DFT results

We ran HSE06+D4 on In2CS (P3m1) and found that its calculated band gap E_g is 0.47 eV.
When NbP2Ta (No. 25) is calculated with DFT-PBEsol, the mean atomic volume is 15.5 Å³/atom.
When a (010) film of InN2Sc (about 9 Å thick, with Y for the outermost Sc) is calculated with DFT-HSE06, the ionization potential is 4.01 eV.
When Al10GaInN6P6 (No. 1) is calculated with DFT-PBEsol, the theoretical density is 3.300 g cm⁻³, the mean nearest-neighbour distance is 2.067 angstrom, the length of lattice vector a is 6.637 angstrom, the b lattice parameter is 6.966 angstrom, the unit cell dimension c is 9.206 angstrom and the mean interatomic distance between gallium and its 4 nearest neighbouring atoms is 2.161 angstrom.
When Al4AsP2Sb (No. 6) is calculated with SCAN (remark: doubtful: it includes the strain energy of another functional's geometry), the enthalpy of mixing ΔH_mix from the R3m end members Al2PAs and Al2PSb is 13.15 meV per atom.
We ran DFT-PBEsol on C2NbTi (No. 123) and found that its G_H is 221.9 GPa, its E_VRH is 532.7 GPa, its Poisson's ratio (Hill) is 0.200, its longitudinal wave speed c_L in a polycrystal is 9.533 km s⁻¹, its polycrystalline transverse sound velocity is 5.836 km s⁻¹ and its Debye temperature from elastic wave velocities is 876.0 K.
When a neutral Ga vacancy defect (site 5 of 5) in Ga5InN6 (No. 156) (36-atom cell) is calculated with DFT-HSE06 (remark: doubtful), the calculated widest band gap in the vicinity of the Fermi level is 0.713 eV.
When a sheet of PdS4Se2Ta2 (No. 12) (1 layer) is calculated with DFT (LDA), the calculated band gap E_g is 0.00 eV.